First-principles data

compound & space group & method & result \\
\hline
Hf₃TiC₂Si₂ & P3m1, #156 & DFT (r2SCAN) & DOS within ~0.2 eV of E_F 0.330 states/eV per atom \\
ordered In₀.₂₅Al₀.₇₅S & P6₃mc, #186 & rVV10 & hole effective mass (harmonic mean over directions) 0.539 m₀; modulus of rigidity (Hill average) 19.14 GPa; Hill-averaged Young's modulus 48.51 GPa; C11 98.39 GPa; C12 30.00 GPa \\
AgCu2AsTe4 & I-42m & MACE-MPA-0 (machine-learned potential) & bulk modulus 41 GPa \\
MgIrZn₂ & I4/mmm, #139 & PET-MAD-S 1.6 (machine-learned potential) & modulus of rigidity (Hill average) 59.15 GPa; Hill-averaged Young's modulus 153.3 GPa; C11 169.3 GPa; C12 98.22 GPa; C13 104.8 GPa; C33 171.3 GPa \\